We ran transition-state theory on RPBE//r2SCAN+rVV10 on the reaction H* + H* → H2(g) (recombinative desorption) at neighbouring atoms of two dimers in one row (Ge-H and Ge-H) on otherwise clean Si(001)-2×1, with its top three layers of Ge (2.36 nm² surface cell) (remark: r2SCAN+rVV10 missed its lab check on barriers; a state with two lone dangling bonds may have a lower, spin-polarized form) and found that its log10 k (k in s⁻¹) at 400 °C is 6.0, its log10 k (k in s⁻¹) at 600 °C is 7.8, its log10 k (k in s⁻¹) at 800 °C is 9.0 and its log10 k (k in s⁻¹) at 1000 °C is 9.8.
We ran transition-state theory on HSE06-D3(BJ)//r2SCAN+rVV10 with a CCSD(T) cluster correction on the reaction O-H* + GeMe4 → O-GeMe3* + CH4 (first ligand exchange) on α-cristobalite SiO2(101) with a single-silanol surface concentration of 4.9 × 10¹⁴ cm⁻² (1.63 nm² supercell) (remark: r2SCAN+rVV10 missed its lab check on barriers) and found that its decadic logarithm of the unimolecular rate constant (s⁻¹) for reaction of the adsorbed complex at 300 °C is -4.5 and its decadic logarithm of the unimolecular rate constant (s⁻¹) for reaction of the adsorbed complex at 400 °C is -2.2.
We ran transition-state theory on HSE06-D3(BJ)//r2SCAN+rVV10 with a ωB97M-V cluster correction on the etch step (*N)2(*NH)ZrF + HF(g) + H2O(g) → (*N)2ZrF2···*NH2 + H2O(g) (HF adding across the Zr-N back bond (to *NH), with H2O as the proton's relay; Zr in place of the reacting Si atom; the site also has a dative bond to *NH) on β-Si3N4(0001) with NH2 and NH coverages of 6.0 and 6.0 nm⁻² (1.50 nm² surface cell) (remark: r2SCAN+rVV10 missed its lab check on barriers) and found that its decadic logarithm of the barrier-crossing rate constant in s⁻¹ from the adsorbed state at 25 °C is 5.1, its decadic logarithm of the barrier-crossing rate constant in s⁻¹ from the adsorbed state at 250 °C is 8.4 and its decadic logarithm of the barrier-crossing rate constant in s⁻¹ from the adsorbed state at 600 °C is 10.2.
We ran transition-state theory on HSE06-D3(BJ)//r2SCAN+rVV10 with a ωB97M-V cluster correction on the reaction Si-H* + AlMe2Cl → Si-AlMeCl* + CH4 (ligand exchange on a hydrogen-ended surface) on Si(100)-(2×1), with one H on each dimer atom (1.18 nm² cell) (remark: not checked against measurements) and found that its decadic logarithm of the unimolecular rate constant (s⁻¹) for reaction of the adsorbed complex at 300 °C is -0.9 and its decadic logarithm of the unimolecular rate constant (s⁻¹) for reaction of the adsorbed complex at 400 °C is 1.0.
We ran transition-state theory on RPBE//r2SCAN+rVV10 on the reaction MoCl5 → MoCl4* + Cl* (dissociative adsorption) on Cu(111) clean surface (0.88 nm² surface cell) (remark: r2SCAN+rVV10 missed its lab check on barriers) and found that its log k (base 10, s⁻¹) referenced to the adsorbed state, T = 100 °C is 10.0, its log k (base 10, s⁻¹) referenced to the adsorbed state, T = 200 °C is 10.6, its log k (base 10, s⁻¹) referenced to the adsorbed state, T = 300 °C is 11.0 and its log k (base 10, s⁻¹) referenced to the adsorbed state, T = 400 °C is 11.2.
When the reaction SiH3* → SiH2* + H* (decomposition of an adsorbed fragment; the group's H moves to a surface Si atom that is two bonds from its site) at two neighbouring atoms of a step's edge (Si-SiH3 and bare Si) on otherwise H-covered 4H-SiC(000-1) with bilayer steps (2.62 nm² cell) is calculated with transition-state theory on ωB97M-V//r2SCAN+rVV10 (remark: r2SCAN+rVV10 missed its lab check on barriers), the log10 k (k in s⁻¹) at 1100 °C is 10.7, the log10 k (k in s⁻¹) at 1350 °C is 11.0 and the log10 k (k in s⁻¹) at 1600 °C is 11.3.
We ran transition-state theory on HSE06-D3(BJ)//r2SCAN+rVV10 on the reaction Mg (adatom) + Ga (top layer) → Mg (top layer) + Ga (adatom) (an adatom's exchange into the top layer) on clean GaAs(110) (1.35 nm² cell) (remark: not checked against measurements) and found that its log10 k (k in s⁻¹) at 400 °C is 4.8, its log10 k (k in s⁻¹) at 550 °C is 6.4 and its log10 k (k in s⁻¹) at 700 °C is 7.4.